First-principles data

With DFT (PBEsol), we obtain for zinc at the platinum position (ZnPt) in Pt<sub>6</sub>Pd<sub>2</sub>B (space group Fm-3m, #225) (1 out of 24) an energy of substitution of -1.0 eV.

Calculations on IrCu (space group P4/nmm, #129) with PET-OMat-S (machine-learned potential) yield a bulk modulus of 209 GPa.

With HSE06 hybrid DFT, we obtain for TlMo<sub>2</sub>O<sub>2</sub>Cl<sub>7</sub> (space group P-1, #2) (remark: doubtful) a calculated largest energy gap near the Fermi level of 2.470 eV.

With r2SCAN+D3(BJ), we obtain for antimony at the tellurium position (SbTe) in Bi<sub>2</sub>STeCl<sub>2</sub> (space group P3m1, #156) (x_Sb = 11.1%) a cell parameter a of 4.121 angstrom.

With r2SCAN meta-GGA, we obtain for chromium at the magnesium position (Cr<sub>Mg</sub>) in spinel Mg<sub>2</sub>VO<sub>4</sub> (1 out of 16) a spin polarization ratio near the Fermi energy of 100 %, a net spin magnetic moment per cell of 12 Bohr magnetons and a largest single-site spin moment (m<sub>max</sub>) of 2.673 Bohr magnetons.

Calculations on BaMg<sub>2</sub>Te<sub>3</sub> (space group Immm, #71) with r2SCAN meta-GGA yield a cell volume per atom of 33 Å³/atom.

Calculations on RuRh<sub>3</sub> (space group I4/mmm, #139) with DFT (PBEsol) yield a lowest ω<sub>opt</sub>(Γ) (< 0 if imaginary) of 178.4 1/cm.

With HSE06 hybrid DFT, we obtain for oxygen at the nitrogen position (ON) (site 5 of 7) in Sc<sub>4</sub>InGa<sub>2</sub>N<sub>7</sub> (space group I4mm, #107) (x_O = 7.14%) a calculated largest energy gap near the Fermi level of 1.060 eV and a calculated highest occupied to lowest unoccupied eigenvalue gap of 0.000 eV.